DFT results

compound & space group & functional & remark & result \\
\hline
AgZn2AlO4 & I-42m, No. 121 & r2SCAN & signs depend on the cell's orientation & Pockels coefficient (r63) -6.29 pm/V; Pockels coefficient (r41) -5.09 pm/V \\
Al17O21N3 & P1 & r2SCAN & signs depend on the cell's orientation & Pockels coefficient (r12) 0.01 pm/V; Pockels coefficient (r41) -0.01 pm/V; Pockels coefficient (r21) -0.01 pm/V; Pockels coefficient (r63) 0.00 pm/V; Pockels coefficient (r32) 0.00 pm/V \\
LaScGe2O7 & C2, No. 5 & r2SCAN & signs depend on the cell's orientation & Pockels coefficient (r32) -1.40 pm/V; Pockels coefficient (r43) -1.09 pm/V; Pockels coefficient (r61) 0.75 pm/V; Pockels coefficient (r52) 0.70 pm/V; Pockels coefficient (r12) -0.63 pm/V; Pockels coefficient (r41) 0.59 pm/V \\
MgBeSn2As4 & I-4, No. 82 & r2SCAN and r2SCAN+rVV10 & signs depend on the cell's orientation & Pockels coefficient (r63) -1.94 pm/V; Pockels coefficient (r41) -1.58 pm/V; Pockels coefficient (r51) -1.14 pm/V; Pockels coefficient (r13) -1.06 pm/V \\
BaAg2SiSeS3 & P1, No. 1 & r2SCAN & signs depend on the cell's orientation & Pockels coefficient (r43) 3.57 pm/V; Pockels coefficient (r53) 3.28 pm/V; Pockels coefficient (r11) -2.49 pm/V; Pockels coefficient (r22) -1.82 pm/V; Pockels coefficient (r62) 1.76 pm/V; Pockels coefficient (r32) 1.47 pm/V \\
K3B6O10Cl & R3m & r2SCAN & signs depend on the cell's orientation & Pockels coefficient (r22) -0.96 pm/V; Pockels coefficient (r13) 0.36 pm/V; Pockels coefficient (r51) 0.22 pm/V; Pockels coefficient (r33) 0.07 pm/V \\
Sr2Al2SiO7 & P21, No. 4 & r2SCAN & signs depend on the cell's orientation & Pockels coefficient (r43) -0.24 pm/V; Pockels coefficient (r12) 0.23 pm/V; Pockels coefficient (r41) -0.19 pm/V; Pockels coefficient (r22) 0.15 pm/V; Pockels coefficient (r32) 0.13 pm/V; Pockels coefficient (r52) -0.11 pm/V \\
MgCdO2 & R3m & r2SCAN & signs depend on the cell's orientation & Pockels coefficient (r22) 3.74 pm/V; Pockels coefficient (r51) 3.53 pm/V; Pockels coefficient (r13) 2.83 pm/V; Pockels coefficient (r33) 0.71 pm/V \\
InGeSbO6 & P42nm & r2SCAN & signs depend on the cell's orientation & Pockels coefficient (r33) 0.22 pm/V; Pockels coefficient (r13) -0.20 pm/V; Pockels coefficient (r51) -0.15 pm/V \\
MgCd3Te4 & Amm2, No. 38 & r2SCAN and r2SCAN+rVV10 & signs depend on the cell's orientation & Pockels coefficient (r51) -4.73 pm/V; Pockels coefficient (r13) -4.69 pm/V; Pockels coefficient (r42) 4.52 pm/V; Pockels coefficient (r23) 4.42 pm/V; Pockels coefficient (r33) -0.01 pm/V \\